DFT results

| crystal | method | remark | ΔE_seg (reference: most stable solute site in bulk Rh, negative = segregation favored) [eV] |
|---|---|---|---|
| boundary diffusion of Au in fcc Rh along the Σ11 (113)[1-10] symmetric tilt boundary | r2SCAN meta-GGA | this method missed its lab check | -0.33 |